Computed values

gas-phase DEA pathway of MnH(CO)$_3$ with MnH(CO)$_2$⁻ as the ionic fragment and CO as the neutral fragment by PBE0-D3(BJ)//ωB97X-D3(BJ) (remark: not checked against measurements; a ground state's spin is unsure) → thermochemical threshold at 0 K -0.36 eV
4H-silicon carbide, point defect Er$_{Si}$, 4H polytype, quasicubic silicon site, -1 charge state, defect density 1 × 10²⁰ cm⁻³, without phonon-electron scattering, orientational average by HSE06 (partly with r2SCAN force constants) + T-matrix and Boltzmann transport (remark: the same calculation in r2SCAN missed its lab check on dopants that give free carriers; from a small supercell, whose images affect the defect strongly) → LTC at 300 K with the defect modelled solely by its mass difference ΔM 153 W/m-K
aqueous cleavage of the Si-H bond of Si(SiH3)(NH2)(OH)-H (a cluster model of silicon with nitrogen) by HF2⁻, 1 M etchant, 3 more waters treated explicitly, associative channel by ωB97M-V/SMD//B3LYP-D4 (remark: this method missed its lab check) → ΔG of the product complex vs. separated reactants (25 °C) -102.4 kJ mol⁻¹
oxygen vacancy near the a-HfO$_2$/a-In$_2$O$_3$ interface, 0.7 Å into the amorphous HfO2 from interface 2, total charge +1, reaction: H in the O vacancy → the vacancy + H on a nearby anion by HISS (remark: one path at one site in one model; may include a change elsewhere in the stack; not checked against measurements) → forward energy barrier 2.12 eV